DFT results

formula	system	method	remark	harmonic Gibbs free energy of adsorption at 10 Pa and 200 °C [eV]	harmonic Gibbs free energy of adsorption at 10 Pa and 300 °C [eV]	harmonic Gibbs free energy of adsorption at 10 Pa and 400 °C [eV]
Al(C2H5)3 adsorbate on the Al/Sc-terminated Al3Sc(111) facet	-	r2SCAN+rVV10//rev-vdW-DF2	the same calculation in rev-vdW-DF2 missed its lab check on binding energies	-0.08	0.21	0.50
Al(Me-amd)(CH3)2 adsorbed on Ru(10-15)	Me-amd: N,N'-dimethylacetamidinate	r2SCAN+rVV10//rev-vdW-DF2	the same calculation in rev-vdW-DF2 missed its lab check on binding energies; some starts fell apart, so it may be short-lived	-1.90	-1.54	-1.19
N2 adsorbed on Rh(211)	-	r2SCAN+rVV10//rev-vdW-DF2	the same calculation in rev-vdW-DF2 missed its lab check on binding energies; the slab's lower magnetic state isn't used	0.13	0.34	0.55
BH2OC(CH3)(CHC(CH3)(O)) adsorbed on Mo(321)	-	RPBE//rev-vdW-DF2	the same calculation in rev-vdW-DF2 missed its lab check on binding energies	-0.49	-0.18	0.12
Al(CH2CHCH2)(CH3)2 adsorbate on the Al/Co-terminated CoAl(110) facet	-	optB88-vdW//rev-vdW-DF2	the same calculation in rev-vdW-DF2 missed its lab check on binding energies; a bond is so stretched that an adsorbate may be little more than its pieces; some starts fell apart, so it may be short-lived	-1.18	-0.89	-0.61
Al(N(CH3)2)2(iPr-amd) adsorbed on Al-terminated θ-CuAl2(001)	iPr-amd: N,N'-diisopropylacetamidinate	rev-vdW-DF2	this method missed its lab check on binding energies	-0.36	0.01	0.38
adsorbed CH2CNH on Si-terminated TaSi2(10-12)	-	rev-vdW-DF2	this method missed its lab check on binding energies	-1.03	-0.73	-0.44
AlCl3 on Cu(111)	-	r2SCAN+rVV10//rev-vdW-DF2	the same calculation in rev-vdW-DF2 missed its lab check on binding energies	-0.49	-0.26	-0.03
CH3I adsorbed on Ru/Si-terminated CsCl-type RuSi(110)	-	rev-vdW-DF2	this method missed its lab check on binding energies	0.30	0.53	0.75
atomic Cl adsorbed on Co(0001)	-	optB88-vdW//rev-vdW-DF2	the same calculation in rev-vdW-DF2 missed its lab check on binding energies	-2.72	-2.51	-2.30
AlCpI2 adsorbed on Al-terminated Al3Ti(110)	-	rev-vdW-DF2	this method missed its lab check on binding energies; some starts fell apart, so it may be short-lived	-1.04	-0.76	-0.48
adsorbed SiF2I2 on Si-terminated NiSi2(111)	-	rev-vdW-DF2	this method missed its lab check on binding energies	0.83	1.09	1.35
Rh(acac)3 adsorbed on Al/Rh-terminated RhAl(110)	acac: acetylacetonate	r2SCAN+rVV10//rev-vdW-DF2	the same calculation in rev-vdW-DF2 missed its lab check on binding energies	0.26	0.62	0.96
RuO4 adsorbed on Al-terminated RuAl(100)	-	RPBE//rev-vdW-DF2	the same calculation in rev-vdW-DF2 missed its lab check on binding energies; the surface itself rearranges	-4.83	-4.55	-4.26
CH3CHCH2 surface species on an MoSi2(112) slab (tetragonal, Si-terminated)	-	rev-vdW-DF2	this method missed its lab check on binding energies	0.10	0.37	0.65
Ti(N(CH3)2)3Cp adsorbed on Si-terminated C54-TiSi2(111)	-	rev-vdW-DF2	this method missed its lab check on binding energies	0.43	0.76	1.08
SiH3N(C(CH3)(NCH3))(CH3) adsorbate on Co–Si-terminated CoSi(100)	-	rev-vdW-DF2	this method missed its lab check on binding energies; some starts fell apart, so it may be short-lived	-1.11	-0.78	-0.45
cyclo-CH2CH2CH2CH2CH2CH2CH2CH2 adsorbed on Ir(111)	-	r2SCAN+rVV10//rev-vdW-DF2	the same calculation in rev-vdW-DF2 missed its lab check on binding energies	0.13	0.38	0.64
AlH3 adsorbed on an aluminum-terminated γ-TiAl(110) slab	-	optB88-vdW//rev-vdW-DF2	the same calculation in rev-vdW-DF2 missed its lab check on binding energies	-0.71	-0.47	-0.23
Al(Me-amd)Cl2 on NiAl(110) terminated by both Al and Ni	Me-amd: N,N'-dimethylacetamidinate	r2SCAN+rVV10//rev-vdW-DF2	the same calculation in rev-vdW-DF2 missed its lab check on binding energies	-0.10	0.21	0.52
AlH2(CH3O) adsorbed on Al-terminated Al3Ta(110)	-	optB88-vdW//rev-vdW-DF2	the same calculation in rev-vdW-DF2 missed its lab check on binding energies	-1.11	-0.83	-0.56
CH3NCH2 adsorbed on Si-terminated ZrSi2(021) (axes c < a < b)	-	optB88-vdW//rev-vdW-DF2	the same calculation in rev-vdW-DF2 missed its lab check on binding energies	-0.37	-0.09	0.19
Rh(acac)(CO)2 adsorbed on Si-terminated MnP-type RhSi(011) (axes b < a < c)	acac: acetylacetonate	optB88-vdW//rev-vdW-DF2	the same calculation in rev-vdW-DF2 missed its lab check on binding energies	-1.51	-1.21	-0.92
TiI3 adsorbed on Si/Ti-terminated Ti5Si3(0001)	-	optB88-vdW//rev-vdW-DF2	the same calculation in rev-vdW-DF2 missed its lab check on binding energies	-3.39	-3.10	-2.82
CH3NCH2 surface species on an WSi2(112) slab (tetragonal, Si-terminated)	-	RPBE//rev-vdW-DF2	the same calculation in rev-vdW-DF2 missed its lab check on binding energies; the surface itself rearranges	0.44	0.71	0.98
SiI2 on Ni-terminated δ-Ni2Si(100), axes b < a < c	-	rev-vdW-DF2	this method missed its lab check on binding energies; a bond is so stretched that an adsorbate may be little more than its pieces	-2.29	-2.02	-1.75